Simulation summary

| Formula | Space group | System | Functional | Calculated band-gap energy [eV] | expt. |
|---|---|---|---|---|---|
| KSe<sub>6</sub>Th<sub>2</sub> | Immm | - | HSE06 hybrid DFT | 0.0 | - |
| Ba<sub>3</sub>MnSe<sub>5</sub> | P6<sub>3</sub>/m | - | r2SCAN+rVV10 | 0.6 | - |
| BeO<sub>4</sub>Pb<sub>3</sub> | P6<sub>3</sub> | - | HSE06 hybrid DFT | 3.4 | - |
| FeGeMg | P4/nmm | without spin polarization | r2SCAN meta-GGA | 0.0 | - |
| zircon-type HfO<sub>4</sub>Si | - | - | DD-RSH-CAM with spin-orbit coupling | 8.9 | HfO4Si (amorphous): band gap = 6.0 eV |
| Ag<sub>2</sub>ORb<sub>6</sub>S | Fm-3m | - | r2SCAN meta-GGA | 0.9 | - |
| CsBi2F7 | R-3m | - | HSE06 hybrid DFT | 5.9 | - |
| BF<sub>6</sub>IPb<sub>2</sub> | Cmm2 | - | optB86b-vdW | 2.5 | - |